the HfCl/HfSi(210) adsorption system (Si-terminated surface, crystal axes chosen so that b < c < a) was studied in rev-vdW-DF2, where its shortest interfacial Hf–Si bond, adsorbate Hf to surface Si equals 2.50 Å, its shortest bond from adsorbate Hf to surface Hf equals 3.09 Å, its shortest interfacial Cl–Hf bond, adsorbate Cl to surface Hf equals 2.72 Å and its length of the Hf–Cl bond in the adsorbed state equals 2.44 Å.